[r2SCAN] La2O2Se in I4/mmm, tetragonal, ε_biax = +1% in the (001) plane (remark: without LO-TO splitting): highest Γ-point phonon frequency = 435 1/cm
[PBEsol] Ga4AlP3As2 in R3m, -3% biaxial strain in the (10-10) plane (remark: without LO-TO splitting): highest Γ-point phonon frequency = 445 1/cm
[PBEsol] LaAuSe2 in C2/m, monoclinic (remark: without LO-TO splitting): highest Γ-point phonon frequency = 235 1/cm
[DD-RSH-CAM] Ba2Ag2SeTeF2 in P4mm, tetragonal, ε_biax = -1.5% in the (100) plane: theoretical direct band gap = 2.825 eV
[PET-OMat-S+D3(BJ) (machine-learned potential)] CdBe7S5Se3 in P3m1 (remark: without LO-TO splitting): highest Γ-point phonon frequency = 654 1/cm
[BEEF-vdW] NbCu in P4/mmm (remark: without LO-TO splitting): highest Γ-point phonon frequency = 228 1/cm
[r2SCAN] ZrTiMoLi in F-43m, cubic: atomic volume = 17.0 Å3/atom
[r2SCAN] WAlS4 in Cmmm, orthorhombic, under +5.4% shear between [100] and [001]: lowest zone-center optical phonon frequency (negative if imaginary) = -156.0 1/cm
[PET-OMat-S (machine-learned potential)] V2Mn in I4/mmm, tetragonal: atomic volume = 12.3 Å3/atom
[r2SCAN] Sn3Si3N8 in R-3m, rhombohedral: formation energy from the elements = -0.39 eV/atom
[LDA] BN in Fmm2, orthorhombic, under +5.4% shear between [001] and [010]: strain-induced change in total energy = -0.296 meV/atom, shear component of the stress tensor = -0.196 GPa
[PET-OMat-S (machine-learned potential)] Ag2ZnSnTe4 in I-4, tetragonal: lowest zone-center optical phonon frequency (negative if imaginary) = 29.34 1/cm
[PBEsol+DMFT] Nb2C in P-3m1, trigonal: largest paramagnetic-state d-shell local moment at long times = 0.048 Bohr magnetons, largest equal-time local magnetic moment of any d shell = 1.683 Bohr magnetons, effective mass enhancement = 1.078
[PBEsol] Sc2SbSe in P4/mmm: atomic volume = 22.2 Å3/atom
[r2SCAN+D3(BJ)] CaB2HfO6 in R-3c, rhombohedral: average high-frequency dielectric constant = 3.180, mean long-wavelength refractive index = 1.783, birefringence (ne − no) = -0.121
[r2SCAN] BaSrZn in P4/mmm, tetragonal: density of electronic states g(E) within roughly 0.2 eV on either side of the Fermi level = 0.904 states/eV per atom, isotropically averaged Drude plasma energy = 3.371 eV, basal-plane Drude plasma energy ħω_p = 3.648 eV, Drude plasma energy ħω_p along the c axis = 2.733 eV, directionally averaged resistivity–mean free path product = 20.29 10⁻¹⁶ Ω m², basal-plane ρλ = 17.50 10⁻¹⁶ Ω m²